First-principles data

compound; symmetry; functional; remark; result
Tb2SnTe; I41/amd; r2SCAN; -; E_f -1.29 eV per atom
RbLaTa2O7; P4/mmm; HSE06; -; E_f -3.04 eV per atom
Mn2Pd6B; P4/mmm, #123; r2SCAN; -; volume per atom 14.5 Å3/atom
ErTaO4; P2/c, #13; r2SCAN (on a learned potential's structures, which DFT didn't relax again where its forces were small, with any size correction from that potential's own relaxations); here with no correction for the supercell's size; diffusion barrier of interstitial copper along the most favourable path 0.649 eV